We ran r²SCAN on tetragonal EuNi₂Sb₂ in I4/mmm and found that its magnetic moment is 0.00 Bohr magnetons per atom. We ran r²SCAN on monoclinic NaZnF₄ in P2₁/c and found that its magnetic moment is 0.17 Bohr magnetons per atom.